First-principles data

## monoclinic HfO2, H-N pair (H_i–N_i), M_tot = 1 μ_B at q = +1, M_tot = 0 μ_B at q = 0, metastable state at q = 0
r2SCAN meta-GGA results
remark: one charge is never the lowest (negative U); such barriers missed their lab check, and real ones can be far lower
classical electron capture barrier at charge +1 from the configuration coordinate diagram: 0.64 eV
activation barrier for capture of an electron at charge +1, Marcus model: 0.64 eV

## diamond cubic Si, substitutional Ta (Ta_Si), spin magnetic moments of 1 and 2 μB in charge states 0 and -1, respectively
HISS results
remark: such barriers missed their lab check, and real ones can be far lower
classical electron capture barrier at charge 0 from the configuration coordinate diagram: 0.98 eV
activation barrier for capture of an electron at charge 0, Marcus model: 0.93 eV

## β-Si3N4, interstitial H atom (H_i), M_tot = 1 μ_B at q = 0, M_tot = 0 μ_B at q = -1, metastable state at q = -1
r2SCAN meta-GGA results
remark: one charge is never the lowest (negative U); one vibration describes it poorly; from an extrapolated curve; such barriers missed their lab check, and real ones can be far lower
classical h⁺ capture barrier (CCD curve crossing, q_initial = -1): 0.06 eV

## C (Fd-3m, #227), substitutional Ru (Ru_C), spin magnetic moments of 1 and 0 μB in charge states +1 and 0, respectively
HISS results
remark: from an extrapolated curve; such barriers missed their lab check, and real ones can be far lower
classical h⁺ capture barrier (CCD curve crossing, q_initial = 0): 1.43 eV

## 4H-SiC (P63mc), Cl on C's site next to a vacancy of C, on the hexagonal site of C and the hexagonal site of C, net spin 0 μB at charge +1 and 1 μB at charge 0
r2SCAN meta-GGA results
remark: the carrier changes its orbital on the way; from an extrapolated curve; such barriers missed their lab check, and real ones can be far lower
classical electron capture barrier at charge +1 from the configuration coordinate diagram: 0.00 eV

## wurtzite GaN, interstitial Pt atom (Pt_i), spin magnetic moments of 0 and 1 μB in charge states +2 and +1, respectively
DD-r²SCAN results
remark: a lower electronic state was found; such barriers missed their lab check, and real ones can be far lower
classical h⁺ capture barrier (CCD curve crossing, q_initial = +1): 0.02 eV
Marcus-theory energy barrier to hole capture, initial charge +1: 0.00 eV

## α-quartz SiO2 (P3221), As on Si's site next to interstitial H, net spin 1 μB at charge -1 and 0 μB at charge -2, in a metastable form at charge -1
HSE06 hybrid DFT results
remark: one charge is never the lowest (negative U); the pair isn't bound at some charges; such barriers missed their lab check, and real ones can be far lower
classical electron capture barrier at charge -1 from the configuration coordinate diagram: 0.03 eV
activation barrier for capture of an electron at charge -1, Marcus model: 0.02 eV

## zinc-blende InP (F-43m), Ga on P's site, net spin 2 μB at charge +2 and 3 μB at charge +1
HISS results
remark: one charge is never the lowest (negative U); the same atoms are lower as another defect; the spin is unsure; such barriers missed their lab check, and real ones can be far lower
classical h⁺ capture barrier (CCD curve crossing, q_initial = +1): 0.06 eV